Computed values

Si₆Sn₅ (C2/c, monoclinic) by GGA-PBEsol -> D_calc 5.394 g/cm^3, mean NN distance 2.585 Å, a-axis length 9.034 Å, b-axis lattice constant 8.689 Å, lattice constant c 12.08 Å, β angle of the conventional unit cell 98.36 deg